First-principles data

Compound & Symmetry & Case & Method & Remark & Result \\
\hline
(Ca, Si)-codoped w-Al0.75Sc0.25N with Ca on 4.17% and Si on 4.17% of cation sites & - & unstressed single-domain crystal, disorder represented by a single Al32Sc12Si2Ca2N48 quasirandom cell & DFT (PBEsol) & the same calculation in r2SCAN+rVV10 missed its lab check & d33 18.0 pm/V; d31 -6.7 pm/V; d15 -3.4 pm/V; thin-film piezoelectric coefficient d33,f along c, substrate-clamped 10.37 pm/V \\
hexagonal La2O3 & P-3m1 & vacancy of O, on the O site with 6 La neighbours at a mean 2.73 Å, net spin 1 μB at charge +1 and 0 μB at charge 0 & DD-r2SCAN & such values missed their lab check & energy released on relaxing charge state +1 from the equilibrium geometry of charge state 0 to its own 0.66 eV; S (q = +1, from the q = 0 geometry) 18; effective phonon energy ħΩ in charge state +1, along the +1/0 configuration coordinate 26 meV; energy released on relaxing charge state 0 from the equilibrium geometry of charge state +1 to its own 0.66 eV; S (q = 0, from the q = +1 geometry) 18; effective phonon energy ħΩ in charge state 0, along the +1/0 configuration coordinate 26 meV \\